Relaxed structures from a DFT study of SiMe3Cl adsorbed on bare β-Si3N4(10-10)

They can include metastable forms and reference structures, such as a clean host or a free molecule. Learned potentials proposed many of the starting structures, and made any amorphous part.

A slab (C3ClH21N48Si37), relaxed in r2SCAN+rVV10 with the first 48 atoms held:
110
Lattice="11.5584 0 0 -1.5723 11.451 0 0 0 27" pbc="T T F"
H 10.957 0.417 5
H 8.768 2.325 5
H 6.58 4.234 5
H 4.391 6.143 5
H 2.203 8.051 5
H 0.014 9.96 5
H 4.838 0.961 6.159
H 2.649 2.869 6.159
H 0.461 4.778 6.159
H 9.831 6.686 6.159
H 7.642 8.595 6.159
H 5.454 10.504 6.159
Si 10.872 0.317 6.477
Si 8.683 2.225 6.477
Si 6.495 4.134 6.477
Si 4.306 6.042 6.477
Si 2.118 7.951 6.477
Si -0.071 9.859 6.477
N 5.232 0.477 6.955
N 9.247 0.663 6.975
N 3.044 2.386 6.955
N 7.058 2.571 6.975
N 0.855 4.294 6.955
N 4.87 4.48 6.975
N 10.225 6.203 6.955
N 2.681 6.388 6.975
N 8.037 8.111 6.955
N 0.493 8.297 6.975
N 5.848 10.02 6.955
N 9.863 10.205 6.975
N 0.355 1.511 7.179
N 9.725 3.42 7.179
N 7.536 5.328 7.179
N 5.348 7.237 7.179
N 3.159 9.145 7.179
N 0.971 11.054 7.179
Si 1.998 1.187 7.629
Si -0.191 3.095 7.629
Si 9.18 5.003 7.629
Si 6.991 6.912 7.629
Si 4.803 8.82 7.629
Si 2.614 10.729 7.629
Si 6.138 1.516 7.997
Si 3.95 3.425 7.997
Si 1.761 5.333 7.997
Si -0.427 7.242 7.997
Si 8.943 9.15 7.997
Si 6.754 11.059 7.997
N 7.27 0.601 8.904
N 5.064 2.514 8.908
N 2.901 4.425 8.905
N 0.695 6.342 8.903
N 10.077 8.237 8.905
N 7.866 10.148 8.905
N -0.01 3.279 9.34
N 7.144 7.056 9.363
N 2.763 10.878 9.363
N 1.974 1.14 9.466
N 9.157 4.95 9.47
N 4.775 8.768 9.473
Si 3.461 0.566 10.396
Si 1.17 2.532 10.388
Si 10.642 4.346 10.392
Si 8.386 6.346 10.4
Si 6.278 8.197 10.399
Si 4.007 10.177 10.4
Si 3.004 4.569 10.648
Si 0.836 6.462 10.644
Si 10.182 8.395 10.65
Si 7.41 0.756 10.652
Si 5.221 2.639 10.654
Si 8.016 10.305 10.654
Si 8.101 3.716 10.831
Si 3.708 7.549 10.818
Si -0.685 11.381 10.812
N 6.977 2.471 10.875
N 2.597 6.289 10.874
N 9.777 10.112 10.87
N 9.11 0.504 11.025
N 4.72 4.304 11.018
N 0.343 8.124 11.012
N 0.207 1.377 11.337
Si 5.789 5.509 11.28
Si 1.405 9.335 11.275
N 4.258 1.558 11.387
N 9.631 3.237 11.356
N 2.054 3.468 11.374
N 7.404 5.176 11.358
N -0.111 5.36 11.364
N 5.243 7.066 11.356
N 9.253 7.286 11.381
N 3.022 9.003 11.357
N 7.081 9.19 11.378
N 0.855 10.889 11.351
N 4.872 11.118 11.376
Si 10.134 1.656 11.637
H 2.059 2.116 13.307
H 0.03 4.457 13.36
Cl 10.015 1.381 13.868
H 1.65 0.61 14.177
C 1.727 1.695 14.261
C -0.087 4.239 14.429
H 10.495 4.602 14.753
Si 0.17 2.475 14.852
H 2.502 1.907 15.006
H 0.68 4.817 14.958
C -0.266 2.028 16.6
H 11.334 0.951 16.766
H 10.3 2.387 16.877
H 0.459 2.497 17.272

A slab (C3ClH21N48Si37), relaxed in r2SCAN+rVV10 with the first 48 atoms held:
110
Lattice="11.5584 0 0 -1.5723 11.451 0 0 0 27" pbc="T T F"
H 10.957 0.417 5
H 8.768 2.325 5
H 6.58 4.234 5
H 4.391 6.143 5
H 2.203 8.051 5
H 0.014 9.96 5
H 4.838 0.961 6.159
H 2.649 2.869 6.159
H 0.461 4.778 6.159
H 9.831 6.686 6.159
H 7.642 8.595 6.159
H 5.454 10.504 6.159
Si 10.872 0.317 6.477
Si 8.683 2.225 6.477
Si 6.495 4.134 6.477
Si 4.306 6.042 6.477
Si 2.118 7.951 6.477
Si -0.071 9.859 6.477
N 5.232 0.477 6.955
N 9.247 0.663 6.975
N 3.044 2.386 6.955
N 7.058 2.571 6.975
N 0.855 4.294 6.955
N 4.87 4.48 6.975
N 10.225 6.203 6.955
N 2.681 6.388 6.975
N 8.037 8.111 6.955
N 0.493 8.297 6.975
N 5.848 10.02 6.955
N 9.863 10.205 6.975
N 0.355 1.511 7.179
N 9.725 3.42 7.179
N 7.536 5.328 7.179
N 5.348 7.237 7.179
N 3.159 9.145 7.179
N 0.971 11.054 7.179
Si 1.998 1.187 7.629
Si -0.191 3.095 7.629
Si 9.18 5.003 7.629
Si 6.991 6.912 7.629
Si 4.803 8.82 7.629
Si 2.614 10.729 7.629
Si 6.138 1.516 7.997
Si 3.95 3.425 7.997
Si 1.761 5.333 7.997
Si -0.427 7.242 7.997
Si 8.943 9.15 7.997
Si 6.754 11.059 7.997
N 7.251 0.607 8.905
N 5.08 2.504 8.901
N 2.873 4.421 8.905
N 0.718 6.339 8.901
N 10.065 8.252 8.904
N 7.887 10.145 8.904
N 9.36 5.184 9.343
N 2.149 1.338 9.364
N 4.955 8.966 9.363
N -0.216 3.045 9.473
N 6.962 6.854 9.474
N 2.592 10.683 9.472
Si 3.391 0.636 10.398
Si 1.273 2.477 10.402
Si 10.538 4.44 10.401
Si 8.461 6.251 10.405
Si 6.198 8.257 10.402
Si 4.087 10.105 10.393
Si 7.408 0.764 10.649
Si 5.225 2.67 10.639
Si 3.036 4.553 10.646
Si 0.815 6.475 10.646
Si 10.203 8.365 10.649
Si 7.997 10.304 10.649
Si 10.26 1.842 10.823
Si 5.92 5.633 10.804
Si 1.516 9.454 10.828
N 9.164 0.57 10.87
N 4.795 4.385 10.853
N 0.408 8.198 10.874
N 6.917 2.407 11.035
N 2.536 6.215 11.009
N 9.716 10.034 11.01
N 9.569 3.283 11.348
N 7.435 5.139 11.348
Si 3.603 7.419 11.277
Si -0.783 11.244 11.28
N 0.242 1.348 11.358
N 4.269 1.573 11.376
N 2.101 3.453 11.387
N -0.117 5.367 11.369
N 5.216 7.084 11.356
N 9.254 7.271 11.374
N 3.056 8.979 11.36
N 7.057 9.205 11.381
N 0.838 10.916 11.363
N 4.891 11.103 11.371
Si 7.939 3.565 11.644
H 5.867 0.585 13.322
H 4.13 3.161 13.284
Cl 7.88 3.358 13.901
H 4.881 4.626 13.991
C 4.585 3.592 14.18
C 5.936 0.777 14.4
H 6.798 0.242 14.799
Si 5.977 2.561 14.808
H 5.031 0.361 14.859
H 3.816 3.612 14.959
C 6.421 2.945 16.569
H 6.531 4.017 16.735
H 7.342 2.447 16.875
H 5.616 2.586 17.216

A slab (C3ClH21N48Si37), relaxed in r2SCAN+rVV10 with the first 48 atoms held:
110
Lattice="11.5584 0 0 -1.5723 11.451 0 0 0 27" pbc="T T F"
H 10.957 0.417 5
H 8.768 2.325 5
H 6.58 4.234 5
H 4.391 6.143 5
H 2.203 8.051 5
H 0.014 9.96 5
H 4.838 0.961 6.159
H 2.649 2.869 6.159
H 0.461 4.778 6.159
H 9.831 6.686 6.159
H 7.642 8.595 6.159
H 5.454 10.504 6.159
Si 10.872 0.317 6.477
Si 8.683 2.225 6.477
Si 6.495 4.134 6.477
Si 4.306 6.042 6.477
Si 2.118 7.951 6.477
Si -0.071 9.859 6.477
N 5.232 0.477 6.955
N 9.247 0.663 6.975
N 3.044 2.386 6.955
N 7.058 2.571 6.975
N 0.855 4.294 6.955
N 4.87 4.48 6.975
N 10.225 6.203 6.955
N 2.681 6.388 6.975
N 8.037 8.111 6.955
N 0.493 8.297 6.975
N 5.848 10.02 6.955
N 9.863 10.205 6.975
N 0.355 1.511 7.179
N 9.725 3.42 7.179
N 7.536 5.328 7.179
N 5.348 7.237 7.179
N 3.159 9.145 7.179
N 0.971 11.054 7.179
Si 1.998 1.187 7.629
Si -0.191 3.095 7.629
Si 9.18 5.003 7.629
Si 6.991 6.912 7.629
Si 4.803 8.82 7.629
Si 2.614 10.729 7.629
Si 6.138 1.516 7.997
Si 3.95 3.425 7.997
Si 1.761 5.333 7.997
Si -0.427 7.242 7.997
Si 8.943 9.15 7.997
Si 6.754 11.059 7.997
N 7.272 0.601 8.903
N 5.064 2.514 8.906
N 2.906 4.43 8.901
N 0.696 6.344 8.904
N 10.075 8.234 8.903
N 7.862 10.144 8.903
N -0.01 3.275 9.343
N 7.146 7.061 9.364
N 2.762 10.878 9.363
N 1.965 1.131 9.474
N 9.155 4.952 9.473
N 4.781 8.773 9.472
Si 3.46 0.566 10.402
Si 1.165 2.533 10.405
Si 10.648 4.346 10.401
Si 8.389 6.35 10.402
Si 6.278 8.2 10.398
Si 4.004 10.175 10.394
Si 7.412 0.763 10.646
Si 3.004 4.566 10.646
Si 0.833 6.456 10.649
Si 10.188 8.398 10.644
Si 8.022 10.308 10.641
Si 5.223 2.642 10.652
Si 8.105 3.722 10.823
Si 3.705 7.545 10.827
Si -0.68 11.388 10.805
N 6.98 2.475 10.87
N 2.597 6.289 10.874
N 9.781 10.115 10.853
N 9.107 0.496 11.035
N 4.725 4.307 11.01
N 0.345 8.125 11.009
N 0.199 1.371 11.35
N 9.628 3.232 11.347
Si 5.791 5.511 11.28
Si 1.405 9.335 11.277
N 4.279 1.546 11.384
N 2.067 3.462 11.37
N 7.407 5.18 11.36
N -0.12 5.367 11.373
N 5.246 7.071 11.362
N 9.242 7.307 11.383
N 3.025 9.005 11.361
N 7.082 9.198 11.379
N 0.855 10.888 11.355
N 4.883 11.111 11.367
Si 10.128 1.656 11.644
H 8.661 9.272 13.284
H 5.876 10.655 13.322
Cl 9.938 1.564 13.901
H 10.015 10.198 14.004
C 9.024 9.776 14.183
C 6.058 10.751 14.399
H 6.987 0.087 14.797
Si 7.821 11.025 14.807
H 5.763 9.802 14.862
H 9.132 9.013 14.961
C 9.716 0.067 16.567
H 10.765 0.317 16.733
H 9.102 0.914 16.873
H 7.894 10.673 17.216

A slab (C3ClH21N48Si37), relaxed in r2SCAN+rVV10 with the first 48 atoms held:
110
Lattice="11.5584 0 0 -1.5723 11.451 0 0 0 27" pbc="T T F"
H 10.957 0.417 5
H 8.768 2.325 5
H 6.58 4.234 5
H 4.391 6.143 5
H 2.203 8.051 5
H 0.014 9.96 5
H 4.838 0.961 6.159
H 2.649 2.869 6.159
H 0.461 4.778 6.159
H 9.831 6.686 6.159
H 7.642 8.595 6.159
H 5.454 10.504 6.159
Si 10.872 0.317 6.477
Si 8.683 2.225 6.477
Si 6.495 4.134 6.477
Si 4.306 6.042 6.477
Si 2.118 7.951 6.477
Si -0.071 9.859 6.477
N 5.232 0.477 6.955
N 9.247 0.663 6.975
N 3.044 2.386 6.955
N 7.058 2.571 6.975
N 0.855 4.294 6.955
N 4.87 4.48 6.975
N 10.225 6.203 6.955
N 2.681 6.388 6.975
N 8.037 8.111 6.955
N 0.493 8.297 6.975
N 5.848 10.02 6.955
N 9.863 10.205 6.975
N 0.355 1.511 7.179
N 9.725 3.42 7.179
N 7.536 5.328 7.179
N 5.348 7.237 7.179
N 3.159 9.145 7.179
N 0.971 11.054 7.179
Si 1.998 1.187 7.629
Si -0.191 3.095 7.629
Si 9.18 5.003 7.629
Si 6.991 6.912 7.629
Si 4.803 8.82 7.629
Si 2.614 10.729 7.629
Si 6.138 1.516 7.997
Si 3.95 3.425 7.997
Si 1.761 5.333 7.997
Si -0.427 7.242 7.997
Si 8.943 9.15 7.997
Si 6.754 11.059 7.997
N 7.277 0.607 8.906
N 5.067 2.52 8.908
N 2.897 4.422 8.905
N 0.689 6.337 8.908
N 10.078 8.235 8.905
N 7.866 10.148 8.906
N 2.785 10.898 9.348
N -0.034 3.25 9.357
N 7.141 7.058 9.36
N 1.984 1.149 9.459
N 9.152 4.948 9.472
N 4.773 8.765 9.47
Si 3.462 0.551 10.38
Si 1.202 2.533 10.387
Si 10.649 4.374 10.398
Si 8.378 6.35 10.398
Si 6.268 8.191 10.398
Si 3.989 10.169 10.393
Si 7.38 0.748 10.653
Si 5.21 2.637 10.654
Si 3.002 4.571 10.652
Si 0.836 6.466 10.657
Si 10.192 8.385 10.654
Si 8.017 10.272 10.654
Si 8.08 3.724 10.827
Si 3.7 7.549 10.809
Si -0.68 11.35 10.847
N 6.971 2.467 10.877
N 2.596 6.288 10.871
N 9.773 10.099 10.858
N 9.096 0.484 11.021
N 4.718 4.3 11.02
N 0.344 8.124 11.042
N 0.218 1.368 11.343
Si 10.158 1.686 11.315
Si 5.779 5.507 11.296
N 3.014 8.999 11.342
N 0.864 10.881 11.338
N 4.261 1.539 11.378
N 9.617 3.245 11.358
N 2.068 3.463 11.379
N 7.396 5.18 11.358
N -0.105 5.363 11.381
N 5.234 7.063 11.351
N 9.248 7.285 11.377
N 7.069 9.18 11.382
N 4.864 11.099 11.378
Si 1.392 9.313 11.458
H 2.802 1.488 13.47
H 0.836 9.124 13.533
H 2.342 10.181 13.61
C 1.511 9.736 14.164
Cl -1.466 10.861 14.23
C 2.664 1.332 14.543
H 1.985 2.101 14.916
H 1.938 9.025 14.874
H 3.641 1.485 15.014
Si 0.473 11.099 14.971
C 0.377 10.799 16.801
H -0.039 9.813 17.018
H 1.373 10.856 17.247
H 1.32 0.096 17.284

A slab (C3ClH21N48Si37), relaxed in r2SCAN+rVV10 with the first 48 atoms held:
110
Lattice="11.5584 0 0 -1.5723 11.451 0 0 0 27" pbc="T T F"
H 10.957 0.417 5
H 8.768 2.325 5
H 6.58 4.234 5
H 4.391 6.143 5
H 2.203 8.051 5
H 0.014 9.96 5
H 4.838 0.961 6.159
H 2.649 2.869 6.159
H 0.461 4.778 6.159
H 9.831 6.686 6.159
H 7.642 8.595 6.159
H 5.454 10.504 6.159
Si 10.872 0.317 6.477
Si 8.683 2.225 6.477
Si 6.495 4.134 6.477
Si 4.306 6.042 6.477
Si 2.118 7.951 6.477
Si -0.071 9.859 6.477
N 5.232 0.477 6.955
N 9.247 0.663 6.975
N 3.044 2.386 6.955
N 7.058 2.571 6.975
N 0.855 4.294 6.955
N 4.87 4.48 6.975
N 10.225 6.203 6.955
N 2.681 6.388 6.975
N 8.037 8.111 6.955
N 0.493 8.297 6.975
N 5.848 10.02 6.955
N 9.863 10.205 6.975
N 0.355 1.511 7.179
N 9.725 3.42 7.179
N 7.536 5.328 7.179
N 5.348 7.237 7.179
N 3.159 9.145 7.179
N 0.971 11.054 7.179
Si 1.998 1.187 7.629
Si -0.191 3.095 7.629
Si 9.18 5.003 7.629
Si 6.991 6.912 7.629
Si 4.803 8.82 7.629
Si 2.614 10.729 7.629
Si 6.138 1.516 7.997
Si 3.95 3.425 7.997
Si 1.761 5.333 7.997
Si -0.427 7.242 7.997
Si 8.943 9.15 7.997
Si 6.754 11.059 7.997
N 7.244 0.576 8.935
N 5.06 2.51 8.902
N 2.888 4.419 8.917
N 0.686 6.325 8.92
N 10.073 8.233 8.908
N 7.905 10.185 8.902
N -0.05 3.227 9.358
N 7.092 7.029 9.371
N 4.968 8.994 9.355
N 2.775 10.848 9.376
N 1.978 1.125 9.458
N 9.125 4.931 9.471
Si 4.002 10.034 10.334
Si 3.458 0.541 10.387
Si 1.184 2.505 10.385
Si 10.624 4.351 10.391
Si 8.345 6.35 10.406
Si 6.165 8.19 10.353
Si 7.385 0.772 10.641
Si 5.199 2.652 10.64
Si 8 10.233 10.645
Si 2.974 4.551 10.68
Si 0.822 6.421 10.684
Si 10.183 8.364 10.658
Si 8.068 3.731 10.798
Si -0.693 11.323 10.832
N 6.96 2.464 10.85
N 9.758 10.073 10.898
N 4.707 4.297 11.016
N 2.523 6.205 11.023
N 0.34 8.102 11.025
N 9.062 0.452 11.053
Si 5.761 5.53 11.234
N 0.19 1.332 11.335
Si 10.135 1.664 11.3
N 9.59 3.216 11.338
N 7.373 5.169 11.349
N 5.17 7.067 11.349
N 7.015 9.159 11.341
Si 1.421 9.303 11.257
N 0.856 10.859 11.33
N 4.31 1.505 11.364
N 2.081 3.388 11.378
N -0.166 5.343 11.386
N 9.225 7.28 11.38
N 3.04 8.943 11.358
N 4.822 11.084 11.416
Si 3.525 7.327 11.787
Si 4.717 11.136 13.212
H 3.856 0.16 13.464
H 7.859 1.675 13.475
H 6.155 2.165 13.537
H 5.692 8.873 13.684
C 6.86 1.375 13.798
Cl 3.345 7.131 13.82
H 2.631 9.904 13.888
H 6.889 10.126 13.868
C 3.001 10.929 13.918
C 5.836 9.895 14.03
H 6.896 1.313 14.89
H 3.084 11.192 14.977
H 5.63 9.925 15.105

A slab (C3ClH21N48Si37), relaxed in r2SCAN+rVV10 with the first 48 atoms held:
110
Lattice="11.5584 0 0 -1.5723 11.451 0 0 0 27" pbc="T T F"
H 10.957 0.417 5
H 8.768 2.325 5
H 6.58 4.234 5
H 4.391 6.143 5
H 2.203 8.051 5
H 0.014 9.96 5
H 4.838 0.961 6.159
H 2.649 2.869 6.159
H 0.461 4.778 6.159
H 9.831 6.686 6.159
H 7.642 8.595 6.159
H 5.454 10.504 6.159
Si 10.872 0.317 6.477
Si 8.683 2.225 6.477
Si 6.495 4.134 6.477
Si 4.306 6.042 6.477
Si 2.118 7.951 6.477
Si -0.071 9.859 6.477
N 5.232 0.477 6.955
N 9.247 0.663 6.975
N 3.044 2.386 6.955
N 7.058 2.571 6.975
N 0.855 4.294 6.955
N 4.87 4.48 6.975
N 10.225 6.203 6.955
N 2.681 6.388 6.975
N 8.037 8.111 6.955
N 0.493 8.297 6.975
N 5.848 10.02 6.955
N 9.863 10.205 6.975
N 0.355 1.511 7.179
N 9.725 3.42 7.179
N 7.536 5.328 7.179
N 5.348 7.237 7.179
N 3.159 9.145 7.179
N 0.971 11.054 7.179
Si 1.998 1.187 7.629
Si -0.191 3.095 7.629
Si 9.18 5.003 7.629
Si 6.991 6.912 7.629
Si 4.803 8.82 7.629
Si 2.614 10.729 7.629
Si 6.138 1.516 7.997
Si 3.95 3.425 7.997
Si 1.761 5.333 7.997
Si -0.427 7.242 7.997
Si 8.943 9.15 7.997
Si 6.754 11.059 7.997
N 7.275 0.611 8.903
N 5.054 2.502 8.904
N 2.886 4.418 8.915
N 0.695 6.335 8.921
N 10.097 8.259 8.895
N 7.847 10.119 8.934
N 7.163 7.106 9.348
N -0.059 3.234 9.36
N 4.928 8.914 9.395
N 2.756 10.842 9.367
N 1.952 1.107 9.475
N 9.146 4.961 9.457
Si 6.191 8.133 10.34
Si 4.038 10.125 10.345
Si 3.472 0.545 10.401
Si 1.173 2.522 10.396
Si 10.599 4.358 10.387
Si 8.322 6.315 10.398
Si 7.351 0.751 10.644
Si 10.182 8.372 10.634
Si 8.036 10.295 10.639
Si 5.194 2.671 10.659
Si 3.03 4.514 10.677
Si 0.794 6.416 10.678
Si -0.672 11.36 10.804
N 6.946 2.451 10.894
Si 8.025 3.726 10.87
N 9.768 10.095 10.881
N 9.078 0.47 10.996
N 4.73 4.317 11.004
N 2.528 6.199 11.009
N 0.332 8.098 11.025
Si 3.626 7.405 11.164
Si 1.403 9.311 11.239
N 0.191 1.346 11.349
Si 10.135 1.679 11.298
N 9.578 3.225 11.343
N 7.356 5.182 11.346
N 9.193 7.308 11.333
N 3.025 8.959 11.328
N 0.856 10.862 11.346
N 4.283 1.529 11.373
N 2.055 3.426 11.382
N -0.182 5.346 11.392
N 5.234 7.04 11.357
N 7.046 9.159 11.421
N 4.884 11.056 11.365
Si 5.725 5.421 11.803
Si 6.952 9.172 13.22
H 4.558 9.791 13.454
H 8.663 11.023 13.492
H 7.84 6.849 13.626
H 8.566 0.193 13.654
Cl 5.49 5.234 13.827
H 4.796 8.063 13.866
H 9.059 8.062 13.907
C 5.224 9.064 13.915
C 7.654 10.798 13.85
C 7.995 7.852 14.018
H 7.735 10.686 14.935
H 5.311 9.311 14.979
H 7.746 7.844 15.084
